Computed values

Pt2S3Te [P3m1], neutral Pt interstitial, 24-atom cell by vdW-DF-C09 -> density of states within about 0.4 eV of the Fermi level 0.318 states/eV per atom
Mg1 O5 Zn4 [No. 160], neutral vacancy on the oxygen sublattice (VO) (site 1 of 5), 30-atom host supercell by HSE06@PBE -> calculated widest gap near the Fermi level 2.411 eV, calculated gap between filled and empty levels 2.411 eV; vs experiment: Zn0.8Mg0.2O (alloy, wurtzite, P63mc): optical gap 3.75 eV (film, 300 K, nominal composition, Mg fraction 0.1725 by EDX, Tauc plot of absorption)
Ba4 Hf1 O12 Pb2 Zr1 [No. 139] by r²SCAN -> mean electron mass 0.22 m_e
Si3 Sn1 (110) surface [No. 12], 3.9-Å-thick slab passivated with hydrogen by r²SCAN -> ionization energy 5.96 eV
LiH [Fm-3m], (110) surface, 9.9 Å film by LDA (remark: doubtful: it includes the strain energy of another functional's geometry) -> surface energy 0.88 J/m2
HfSSe [P-3m1], Zr substituting for Hf (next to 6 Se), 1 in 8 by GGA-PBE -> calculated gap between filled and empty levels 0.163 eV
Ge1 Sn1 (100) surface [No. 12], 5.4 Å thick by GGA-PBEsol (remark: doubtful) -> density of states within about 0.2 eV of the Fermi level 0.454 states/eV per atom
C2 Nb1 Si1 [No. 156] by GGA-PBE -> elastic constant C33 372.9 GPa, elastic constant C44 38.07 GPa, Poisson's ratio (Hill average) 0.330, longitudinal speed of sound in a polycrystal 7.763 km/s, transverse speed of sound in a polycrystal 3.914 km/s, elastic Debye temperature 565.1 K
L12 Fe3Pd [Pm-3m], (111) surface, 4.3 Å film by GGA-PBE -> mean distance to the nearest neighbour 2.478 Å, distance between the film's outermost nuclei 2.482 Å, shortest distance between two atoms 2.418 Å
CaHgGeSb2 [P-6m2] by r²SCAN -> lattice constant a 4.557 Å, lattice constant c 17.08 Å
Mo1 N2 Nb1 [No. 156], neutral oxygen interstitial defect (O<sub>i</sub>), 32-atom host supercell by GGA-PBE -> largest shift of a host atom 0.650 Å
B2 Fe1 Ni1 (100) surface [No. 31], 4.6 Å thick by LDA (remark: doubtful) -> work function 5.29 eV
Ni3In [Pm-3m], (111) surface, 6.5 Å film by RPBE -> net moment 0.28 μB/atom
Bi1 Cu1 O1 Te1 (100) surface [No. 129], 4.1 Å thick by r²SCAN (remark: doubtful: it includes the strain energy of another functional's geometry) -> surface energy 0.33 J/m2
Ni1 Pd1 Si2 [No. 31], neutral silicon on the palladium site (SiPd), 32-atom supercell, referenced to the pure elements by PET-OMat-S (machine-learned potential) -> defect formation energy 2.44 eV
Si2CGe [Pmn21], (100) surface, 5.0 Å film by GGA-PBEsol -> density of states within about 0.2 eV of the Fermi level 0.444 states/eV per atom
Au1 Li2 P1 [No. 194], magnesium substituting for gold (MgAu), 12.5% Mg-doped by GGA-PBE -> density of states within about 0.4 eV of the Fermi level 0.113 states/eV per atom
Hf7 Si8 Zr1 [No. 5] by PET-OMat-S (machine-learned potential) -> shear modulus (Hill average) 89.21 GPa, Young's modulus (Hill average) 222.9 GPa, highest zone-centre vibration of the computed cell 406.6 cm⁻¹, energy of mixing from ZrSi and HfSi in the Cmcm structure -0.919 meV/atom
Hf1 Ni4 W1, (100) surface slab, thickness ≈ 8 Å, indexed as {001} in the underlying tetragonal cell, Pt substituted for the outermost Ni by SCAN -> density of states within about 0.2 eV of the Fermi level 0.750 states/eV per atom
SbSI [Pnma], Se substituting for I, 1 in 8 by PBE+D3(BJ) -> substitution energy 1.69 eV
iron palladium [No. 166] by GGA-PBEsol -> volume 13.3 Å³/atom
RbBr, (001) film, about 10 Å thick, with K for the outermost Rb by HSE06 -> ionization energy 6.88 eV
PtNi3Al4 [P4/mmm], (110) surface, 10.2 Å film by WC (remark: doubtful: it includes the strain energy of another functional's geometry) -> surface energy 1.75 J/m2
niobium pentoxide (010) surface [No. 59], 12.9 Å thick by PW91 -> electron affinity 4.80 eV; vs experiment: Nb2O5 (phase not stated): electron affinity 4.25 eV (from conduction band minimum versus vacuum)
Ag1 As2 La1 Zn1 (11-20) surface [No. 156], 6.4 Å thick by GGA-PBEsol -> mean distance to the nearest neighbour 2.589 Å, distance between the film's outermost nuclei 4.718 Å, shortest distance between two atoms 2.459 Å
silicon nitride, (0001) surface slab, t ≈ 7 Å, outermost N atoms replaced with Sb by HSE06@PBE -> calculated band gap 2.26 eV
D022 vanadium trialuminide (100) surface, 7.5 Å thick by GGA-PBE -> density of states within about 0.2 eV of the Fermi level 0.815 states/eV per atom
Ni1 Pt1 Si2 (100) surface [No. 31], 10.5 Å thick by r²SCAN -> density of states within about 0.2 eV of the Fermi level 0.327 states/eV per atom
Hf1 S6 Sn1 Zr1 [No. 156] by HSE06@PBE -> calculated widest gap near the Fermi level 1.718 eV, calculated gap between filled and empty levels 1.718 eV
Al2 Ga1 In1 Sb4 [No. 16] by r²SCAN (remark: doubtful: it includes the strain energy of another functional's geometry) -> energy of formation 0.06 eV/atom
Rb1 S2 Y1 [No. 166] by r²SCAN -> energy of formation -2.18 eV/atom
zinc metastannate [No. 12] by PBE+rVV10L (remark: doubtful: it includes the strain energy of another functional's geometry) -> energy of formation -1.59 eV/atom